Simulation summary

gaseous Lu(OH)2, name: dihydroxolutetium | ωB97X-D3(BJ) | r(Lu-O) (center to ligand): 1.968 Å | angle subtended at Lu by two O atoms: 123 degrees
gaseous NbBr4⁺, singlet, cation of: niobium tetrabromide | ωB97X-D3(BJ) | Hirshfeld charge of the niobium atom: 0.69 e | per-atom Br Hirshfeld charge: 0.08 e
NMe3 adsorbed on bare cubic TaN(100), distorted, molecular adsorption, coverage 0.65 nm⁻² | r²SCAN+rVV10 (remark: the thin slab distorts; the surface is metastable, as it has a lower form) | sum of the net atomic Bader charges over the adsorbate: 0.00 e | adsorbate-induced work function change: -0.63 eV
monoclinic ZrO2(-111), hydroxylated (4.5 bridging OH per nm²), reaction [C4H9O]* + Ru(tmm)(CO)3 → [C4H9O]Ru(tmm)(CO)2* + CO (Ru(tmm)(CO)3 = tricarbonyl(trimethylenemethane)ruthenium) at a full inhibitor layer of butanal (bound by butanal + H* → C4H9O*; 3.0 per nm²), in-plane cell area 1.33 nm² | rev-vdW-DF2//r²SCAN+rVV10 (remark: not checked against measurements; the separated products may be too high) | reaction energy between isolated reactants and isolated products: 1.61 eV